Task: estimate the r2SCAN on HSE06 geometries result for Ga on Zr's site next to Ta on Zr's site in monoclinic ZrO2 (P21/c) (charge +1, spin 1/2, about C1 symmetry, nucleus: Zr with 7 O at 2.04 to 2.27 Å, 2.27 Å from the atom with the most spin) (remark: a lower, rearranged state exists; the isotropic part lacks core polarization; in a test radical the isotropic part was over 25% off the all-electron value).
Answer: axial ⁹¹Zr hyperfine coupling b (A∥ = a + 2b) 0.63 MHz

Task: estimate the DD-PBE0 on HSE06 geometries result for a pair made of a Hf dopant on a Si site and a Si antisite on the N site in beta-Si₃N₄ (charge -2, spin 1/2, on the N site with 3 Si at a mean 1.74 Å, about C1 symmetry, nucleus: Si with 4 N at 1.70 to 1.75 Å, 5.11 Å from the atom with the most spin) (remark: the isotropic part lacks core polarization).
Answer: isotropic ²⁹Si hyperfine coupling a -6.10 MHz and axial ²⁹Si hyperfine coupling b (A∥ = a + 2b) -1.02 MHz

Task: estimate the harmonic transition-state theory on RPBE//rev-vdW-DF2 result for the reaction cod* → cyclo[CCH2CH2CHCHCH2CH2CH]* + H* on Al/Cu-terminated θ-CuAl2(101) (cod: 1,5-cyclooctadiene).
Answer: log10 of the backward rate constant in s⁻¹ (300 °C, per site at unit coverages) 1.1 and log10 of the reaction probability per collision from the gas (300 °C) -17.9

Task: estimate the HISS result for germanium dangling bond with two Ge neighbors and one O neighbor, near the interface between Ge(001) and GeO₂ (0.9 Å into the Ge from interface 1, total charge -1, reaction: Ge-H → bare Ge + H in a nearby bond) (remark: one path at one site in one model; more than one step, with one saddle converged; a carrier stays in the bands, so the reacting atoms have another charge; not checked against measurements).
Answer: forward barrier 2.27 eV and reverse barrier 0.74 eV

Q: What does harmonic transition-state theory on RPBE//rev-vdW-DF2 give for the surface reaction SiH₃Cl* → SiH₂Cl* + H* on silicon-terminated tetragonal WSi₂(112) precovered with 4.0 N(CH₃)₂/nm² (1.24 nm² cell)?
A: The log10 of the backward rate constant in s⁻¹ (300 °C, per site at unit coverages) is 1.5 and the log10 of the reaction probability per collision from the gas (300 °C, if the layer doesn't block it) is -16.6.

Q: What does r2SCAN+rVV10 give for a Pb monomer on Pt(111) (remark: this method missed its lab check on barriers; the program warned about an electronic state)?
A: The hopping diffusion barrier in the easiest direction is 0.140 eV.

Q: What does PBEsol ΔSCF on r2SCAN+rVV10 geometries give for a surface F atom (bonded to Ga, and to Mo of the adsorbate; level with the adsorbate-free surface's top heavy atom) beside reacted MoO2Cl2 (turned into Cl2FMoO2 (with F from the slab, on F and Ga)) on GaN(10-10), with one F on each top Ga and one H on each top N (coverage 1.01 per nm²) (remark: its lab check passed, but had no case like this; other products may be lower)?
A: The core-level F 1s binding energy (from the vacuum level of the adsorbate-free surface, calibrated to one measured line) is 690.97 eV.

Q: What does r2SCAN ΔSCF give for Al on Zn's site next to N on Se's site in zinc-blende ZnSe (F-43m) (charge 0, atom: N with 1 Al at 1.85 Å and 3 Zn at 2.02 Å, part of the defect) (remark: such values missed their lab check)?
A: The core-level N 1s binding-energy shift (relative to N on Se's site at charge -1) is 0.75 eV, the initial-state part of the N 1s shift (relative to N on Se's site at charge -1) is 0.61 eV and the final-state (screening) part of the N 1s shift (relative to N on Se's site at charge -1) is 0.14 eV.